{"formula": "ordered MoSe₁.₇₅S₀.₂₅", "case": "nanosheet, +1% biaxial strain in its plane", "xc": "Stillinger-Weber (force field)", "total energy per atom referenced to zero strain [meV/atom]": 2.517, "avg. in-plane σ2D (tension > 0) [N/m]": 1.267}
{"formula": "zinc-blende CdS", "sg": "F-43m", "case": "+3% biaxial strain in the (001) plane", "xc": "LDA", "total energy per atom referenced to zero strain [meV/atom]": 6.596, "average in-plane stress (tensile positive) [GPa]": 1.430}
{"formula": "α-cristobalite SiO2", "sg": "P41212", "case": "+1% biaxial strain in the (100) plane", "xc": "Tersoff (force field)", "total energy per atom referenced to zero strain [meV/atom]": 0.597, "average in-plane stress (tensile positive) [GPa]": 0.699}
{"formula": "Nb₃WO₈", "sg": "No. 12", "case": "-2.25% biaxial strain in the (001) plane, other dimensions held", "xc": "PET-OMat-S (machine-learned potential)", "total energy per atom referenced to zero strain [meV/atom]": 18.65, "average in-plane stress (tensile positive) [GPa]": -10.75}
{"formula": "cubic SrF2", "sg": "Fm-3m", "case": "-2% biaxial strain in the (110) plane", "xc": "LDA", "total energy per atom referenced to zero strain [meV/atom]": 6.442, "average in-plane stress (tensile positive) [GPa]": -2.993}
{"formula": "ordered In₀.₈Al₀.₂Sb", "sg": "No. 44", "case": "+3.38% shear strain between [100] and [001]", "xc": "PBEsol", "total energy per atom referenced to zero strain [meV/atom]": 3.292, "shearing stress (τ) [GPa]": 0.951}
{"formula": "BaAl₄", "sg": "No. 139", "case": "+4.5% biaxial strain in the (001) plane", "xc": "PET-MAD-S 1.6 (machine-learned potential)", "total energy per atom referenced to zero strain [meV/atom]": 25.87, "average in-plane stress (tensile positive) [GPa]": 3.721}
{"formula": "Sn₅Si₉", "sg": "No. 160", "case": "-1.2% uniaxial strain along [11-20]", "xc": "PET-OMAD-S (machine-learned potential)", "total energy per atom referenced to zero strain [meV/atom]": 0.986, "uniaxial stress (tension positive) [GPa]": -1.050}